## A-type La2O3, titanium replacing lanthanum, total magnetization (μB): 1 for q = +2, 0 for q = +1
DD-r2SCAN results
remark: the host itself traps this carrier about as well
(2+/1+) double donor level above the valence band: 1.11 eV
(2+/1+) double donor level below the conduction band: 4.92 eV

## gas-phase reaction Al(Me-amd)(CH3)2 → Al(CH3)3 + CH3NCNCH3, Me-amd: N,N'-dimethylacetamidinate
PBE0-D3(BJ) results
remark: the same calculation in ωB97M-V missed its lab check on main-group barriers; the saddle lies below the separated products; a bond opens before this saddle, over an unknown barrier
ΔS‡ at 298 K and 1 bar for one step: 16 J/(mol K)

## Ia-3 In2O3 with 4.8×10²⁰ S atoms/cm³ occupying 1.04% of the O positions, periodic neutral impurities, r2SCAN lattice of the undoped host, spin-orbit coupling neglected
r2SCAN results
remark: not checked against measurements
electron–dopant scattering potential (rms matrix element × cell volume) for states 0.54 Å⁻¹ apart and 0.99 eV from the band edge: 19 eV Å³

## monoclinic-phase HfO2(010) capacitor with W(110) electrodes and 5.6 excess O atoms per nm², W atom (bonded to 10 W at 2.57 to 3.20 Å and 2 Hf at 3.22 to 3.56 Å; 2.0 Å from the defect's centre; in the electrode's outer plane) at an O vacancy (1.9 Å into the monoclinic HfO2(010) from the electrode's outer plane) in a stack
LAK ΔSCF on r2SCAN geometries results
remark: atoms' shifts narrowly missed their lab check; one small model of the interface
XPS binding-energy shift of W 4f from the same atom's defect-free value: -0.49 eV